DFT results

c-BN (100)/cubic CoAl2O4 (100); r²SCAN+rVV10 with HSE06 band edges; VBO (film − the substrate): 0.469 eV; CBO (film − the substrate): 1.17 eV